According to HISS+SOC, Ti2ZnGa5 (Cmmm, no. 65) has an electronic density of states near the Fermi level (within about 0.2 eV) of 0.374 states/eV per atom.
At the SCAN level, TiTa2N (P4/nmm, no. 129) (cell parameters taken from TiV2N) shows an electronic density of states near the Fermi level (within about 0.2 eV) of 0.489 states/eV per atom.